Calculated properties

Calculations on the (Hᵢ–V_Ga) defect complex in ZB gallium arsenide (-1 charge state, S = 1/2, symmetry close to Cs) with PBEsol on HSE06 geometries (remark: probably depends on the cell's size) yield a net spin on all the As atoms of 0.81 electrons, a net spin on all the Ga atoms of 0.17 electrons and a net spin on all the H atoms of 0.01 electrons.
With r²SCAN on HSE06 geometries, we obtain for the (B_Si–As_Si) defect complex in quartz (silica) in P3₂21 (defect charge -1, electron spin 1/2, point symmetry ~C1) (remark: this charge is never the stable one) a net spin on all the As atoms of 0.36 electrons, a net spin on all the B atoms of 0.00 electrons, a net spin on all the O atoms of 0.63 electrons and a net spin on all the Si atoms of 0.01 electrons.